{"compound": "Bi2Ni2S5", "space_group": "C2/m", "method": "r2SCAN+rVV10", "ρ [g/cm³]": 6.19, "formation energy with respect to competing phases [meV atom⁻¹]": 99, "cohesive energy (E_coh) [eV/atom]": 3.74}
{"compound": "ScIn3O3", "space_group": "P-31m", "method": "r2SCAN", "cell volume per atom [A^3/atom]": 18}
{"compound": "half-Heusler LiMgBi", "space_group": "F-43m", "method": "r2SCAN+rVV10", "formation energy from the elements [eV/atom]": -0.5}
{"compound": "LaSc3Si3", "space_group": "Immm", "method": "r2SCAN", "ρ [g/cm³]": 3.95, "formation energy with respect to competing phases [meV atom⁻¹]": 175, "cohesive energy (E_coh) [eV/atom]": 4.95, "DOS(EF) [per eV per atom]": 0.61}